Computed values

Task: estimate the TASK result for an H atom in an interstitial position near the boundary between orthorhombic Hf₀.₅Zr₀.₅O₂(100) and amorphous Al₂O₃ (1.4 Å into the orthorhombic Hf0.5Zr0.5O2 from interface 1, bonded to 1 O + 1 Zr at charge +1, bonded to 2 Hf + 1 Zr at charge -2) (remark: one site in one model; a metastable level in HSE06; the H stays a proton, with its electrons on the stack's own atoms; the same calculation in HSE06 missed its lab check).
Answer: defect charge transition energy (+1/0) above the valence band edge of orthorhombic Hf₀.₅Zr₀.₅O₂ 5.02 eV and defect charge transition energy (0/-1) above the valence band edge of orthorhombic Hf₀.₅Zr₀.₅O₂ 1.78 eV